| Compound | Space group | Method | Compression modulus [GPa] |
|---|---|---|---|
| ScAl3O6 | R3 | rigid-ion Morse (force field) | 249 |
| Hf3SSe5 | Cm | PET-OMAD-S+D3(BJ) (machine-learned potential) | 43 |